Calculated properties

We ran PBEsol on Li2SiS3 (Cc) and found that its CBM effective mass is 0.48 mₑ.
We ran PBEsol on NaGaSeTe (I2_12_12_1) and found that its CBM effective mass is 0.19 mₑ.
We ran HLE17 on GaTaO4 (gallium tantalate) (I4_1md) and found that its CBM effective mass is 1.11 mₑ.
When CuAgCdGeS3Se (P1) is calculated with r2SCAN, the CBM effective mass is 0.11 mₑ.
We ran r2SCAN on Rb4BeP2 (R-3m) and found that its CBM effective mass is 0.32 mₑ.
When TiSi3C4 (Cm) is calculated with r2SCAN+D3(BJ)-ATM, the CBM effective mass is 0.56 mₑ.
When InAl3P2Sb2 (P-4m2) is calculated with mBEEF, the CBM effective mass is 0.30 mₑ.
We ran r2SCAN on Al6PSb5 (P3m1) and found that its CBM effective mass is 0.19 mₑ.